Simulation summary

| compound | system | functional | remark | Rh 3d5/2 core-level binding energy relative to EF (calibrated against one experimental peak) [eV] | Rh 3d5/2 BE shift from the substrate signal [eV] |
|---|---|---|---|---|---|
| uncovered (111) face of rhodium | surface Rh atom (bonded to 9 Rh, and to Cl of the adsorbate; level with the adsorbate-free surface's top heavy atom; one of 6 alike) beside reacted WOCl4 (split into Cl2OW (on Rh) and 2 × Cl (on Rh)), areal coverage of 1.01 per square nanometer | PBEsol ΔSCF on r²SCAN+rVV10 geometries | its lab check passed, but had no case like this; other products may be lower | 306.92 | -0.30 |